DFT results

formula & symmetry & theory & ΔE_f [eV/atom] \\
\hline
PrZnAsO & P4/nmm & DFT-r2SCAN & -1.97 \\
Ta3Au & R-3m & DFT-r2SCAN & 0.04 \\
AgIn3As2Se2 & P-4m2 & HSEsol & -0.43 \\
RbSr3AsI4 & P2_1/m & DFT-r2SCAN & -1.78 \\
HfTa2B2C2 & P-6m2 & DFT-r2SCAN & -0.82 \\
Cs6SnO & C2/m & DFT-r2SCAN & -0.50 \\
LiMgZnAlS4 & I-4 & DFT-r2SCAN & -1.40 \\
Pb(CO3)2 & P2_1/c & DFT-r2SCAN & -1.21 \\
CsSrCaLaMg8Al8N16 & I-4 & DFT-r2SCAN & -1.25 \\
CuNi40IrTe32 & Pm & DFT-r2SCAN & -0.16 \\
HfN2 & I4/mcm & DFT-r2SCAN & -0.97 \\
NaInGeSe4 & I222 & r2SCAN+rVV10 & -0.69 \\